Simulation summary

| formula | symmetry | system | theory | remark | result |
|---|---|---|---|---|---|
| amorphous hydrogenated silicon carbide (a-SiC:H) containing 42 at.% hydrogen (Si₄₀C₄₄H₆₀ model) | - | reaction Si-H + H2S → Si-SH + H2 of one molecule with one Si-H bond, representative 1.48 Å bond, attacked Si with 1 H, 1 C and 2 Si neighbours, leaving H with 1 Si neighbours | PBE0-D3(BJ) on r²SCAN+rVV10 geometries | not checked against measurements; the glass is a bond-switching model | energy of the molecule beside the bond before it reacts (relative to the free gas and the empty glass) -0.10 eV |
| InGaZnO₄ | P2/m | lithium–nitrogen complex (Li_Zn–N_O), with an ordered cation distribution, O site with local environment 2 Ga + 2 Zn, mean neighbour distance 2.03 Å, net spin moment 2 μB when the charge is +2 and 1 μB when it is +1, in a metastable geometry when it is +1 | DFT-HSE06 | one charge is never the lowest (negative U); such energies were too low in their lab check | vertical emission energy if radiative (electron capture at charge +2) 0.35 eV; vertical photoionization energy (hole release from charge +2) 2.67 eV |
| aqueous conversion of [Ce(C4H4O6)(OH)(H2O)4]⁺ (dodecahedral, singlet, ligand bound by 1 alcohol OH and 2 carboxyl O, protonated at alcohol O and coordinated alcohol O) to [Ce(C4H4O6)(OH)(H2O)4]⁺ (pentagonal bipyramidal, singlet, ligand bound by 1 alcohol O and 1 carboxyl O, protonated at alcohol O and carboxyl O) | - | ligand, in any protonation state: L-tartrate | PBE0-D3(BJ)/SMD//B3LYP-D4 with no outer waters | not checked against measurements | standard Gibbs energy change at 25 °C -0.2 kJ/mol |
| 2H-WS2 | P63/mmc | Cl on S's site next to Mo on W's site, 2H polytype, at the measured lattice, charge +1, atom: S with 2 W at 2.39 Å and 1 Mo at 2.40 Å, 2.4 Å from the defect | DFT-r2SCAN | - | Bader charge of S (ground state) -0.65 e; change in the Bader charge of S (from the perfect crystal) 0.03 e |
| fourth transition state in the aqueous cleavage of the Ge-O bond of Ge(OH)F2-OSiH3 (a cluster model of SiGe's oxide) by HF2⁻ | - | 3 further explicit waters, etchant at 1 mol/L, associative path; at this point: Ge-O breaks | ωB97M-V/SMD//B3LYP-D4 | - | Ge-O Wiberg bond order (bond to the leaving group) 0.05; intrinsic atomic orbital charge on the central Ge 1.88 e; intrinsic atomic orbital charge on the leaving O -0.88 e |
| amorphous In-Ga-Zn-O (In:Ga:Zn = 2:3:1) | - | 102 O atoms, sample 5, generated by quenching, no defect introduced | HSE06 on r²SCAN geometries | such values missed their lab check; a learned potential made the glass | mean size of the quadrupole coupling C_Q of ¹⁷O (over all) 4.11 MHz; mean size of the quadrupole coupling C_Q of ¹⁷O (over the 59 bonded to 3 metals) 5.08 MHz; mean size of the quadrupole coupling C_Q of ¹⁷O (over the 41 bonded to 4 metals) 2.66 MHz |
| β-Ga₂O₃ | C2/m | sulfur–vacancy complex (S_O–V_Ga), CN(Ga site) = 4 O at 1.84 Å on average, CN(O site) = 3 Ga at 1.91 Å on average, total moment 1 μ_B in the -2 charge state and 0 μ_B in the -3 charge state | HSE06 + one-dimensional multiphonon theory | one charge is never the lowest (negative U); such values missed their lab check badly, and real capture can be far faster | direct multiphonon capture cross-section at 300 K (electron capture at charge -2) 3.2e-19 cm²; direct multiphonon capture cross-section at 150 K (electron capture at charge -2) 4e-20 cm²; direct multiphonon capture cross-section at 450 K (electron capture at charge -2) 7.9e-19 cm²; direct multiphonon capture coefficient at 300 K (electron capture at charge -2) 7.1e-12 cm³/s; activation energy of the capture cross-section near 300 K (electron capture at charge -2) 0.07 eV |
| reconstructed, initially unterminated m-HfO₂(001) with 2 F substituting for each O (2.8 per nm²) | - | recoil ejection of HfF3 from the surface, collective outward surface-normal recoil of 30.52 eV on HfF₃ with its co-shared ligands, 4 Hf-O and 3 F-Hf substrate bonds, Hf 1.60 Å below the highest atom, 1.06 nm² cell, 0 K, one trajectory | r²SCAN molecular dynamics | - | force pulling the HfF3 back (at 10.26 fs) 8.44 eV/Å; force pulling the HfF3 back (at 21.46 fs) 8.21 eV/Å; force pulling the HfF3 back (at 33.05 fs) 5.95 eV/Å; force pulling the HfF3 back (at 47.65 fs) 4.90 eV/Å; force pulling the HfF3 back (at 61.62 fs) 5.19 eV/Å; force pulling the HfF3 back (at 76.5 fs) 4.55 eV/Å |